Calculated properties

At the DFT (PBEsol) level, In3P2Sb (I-4m2) shows a GH of 26.17 GPa, a Hill-averaged Young's modulus of 68.03 GPa, an elastic modulus C11 of 96.85 GPa, an elastic modulus C12 of 29.01 GPa, an elastic modulus C13 of 44.55 GPa and an elastic modulus C33 of 79.53 GPa.